Computed values

Compound  Case  Functional  Remark  Result
near-interface trivalent silicon (two Si back bonds, one O back bond), SiO2 on Si(001)  1.2 Å into the Si from interface 1, total charge 0, reaction: Si-H + HF → Si-F + H2  HISS  one path at one site in one model; not checked against measurements  energy of the activated complex (ref. charge-neutral passivated site alone and free HF) 1.24 eV; energy of the final state with respect to the neutral passivated site alone and a free HF molecule -1.19 eV; reaction energy ΔEr with non-interacting reactants and non-interacting products -1.19 eV
Al dangling bond (backed by three N) near the interface of Si3N4 on the polar faces of Al0.25Ga0.75N  0.7 Å into the Al0.25Ga0.75N from interface 1, the metal face, (0001), of Al0.25Ga0.75N against Si3N4, total charge 0, reaction: among the atoms of Al-H + HF, a step that breaks Al-H and N-H and forms H-H  HISS  one path at one site in one model; a more direct path may be much lower; not checked against measurements  energy of the activated complex (ref. charge-neutral passivated site alone and free HF) -0.23 eV
C dangling bond (three Si back bonds) near the interface of SiO2 with the polar faces of 4H-SiC  0.8 Å into the 4H-SiC from interface 2, the C face, (000-1), of 4H-SiC against SiO2, total charge 0, reaction: C-H + HF → C-F + H2  HISS  one path at one site in one model; more than one step, with one saddle converged; not checked against measurements  energy of the activated complex (ref. charge-neutral passivated site alone and free HF) 5.60 eV
SiO2 layer on Si0.75Ge0.25(001) strained to match silicon in-plane  Si dangling bond (backed by two Si and one Ge, a model of the Pb1 centre) near the interface, 1.0 Å into the Si0.75Ge0.25 from interface 1, total charge 0, reaction: Si-H + HF → Si-F + H2  HISS  one path at one site in one model; not checked against measurements  energy of the activated complex (ref. charge-neutral passivated site alone and free HF) 1.78 eV; reaction energy ΔEr with non-interacting reactants and non-interacting products -0.65 eV
Si4O5N2 on Si(001)  Si dangling bond (backed by three Si, a centre of the Pb family) near the interface, 0.9 Å into the Si from interface 1, total charge 0, reaction: Si-H + HF → Si-F + H2  r2SCAN+rVV10  one path at one site in one model; not checked against measurements  energy of the activated complex (ref. charge-neutral passivated site alone and free HF) 1.65 eV; energy of the final state with respect to the neutral passivated site alone and a free HF molecule -0.29 eV; reaction energy ΔEr with non-interacting reactants and non-interacting products -0.80 eV
N3≡Ga• dangling bond near the Si3N4/GaN polar-face interfaces  0.6 Å into the GaN from interface 1, the Ga face, (0001), of GaN against Si3N4, total charge 0, reaction: among the atoms of Ga-H + HF, a step that breaks Ga-H, Ga-F, Si-F and N-H and forms Ga-F and H-H  RPBE  one path at one site in one model; a more direct path may be much lower; not checked against measurements  energy of the activated complex (ref. charge-neutral passivated site alone and free HF) 1.52 eV
Ga dangling bond with two As and one O back-bond near the Al2O3/Ga-terminated GaAs(001) interface  0.8 Å into the GaAs from interface 1, the upper cation-terminated (001) face of GaAs against Al2O3, total charge 0, reaction: Ga-H + HF → Ga-F + H2  r2SCAN+rVV10  one path at one site in one model; not checked against measurements  energy of the activated complex (ref. charge-neutral passivated site alone and free HF) 0.63 eV; reaction energy ΔEr with non-interacting reactants and non-interacting products -1.51 eV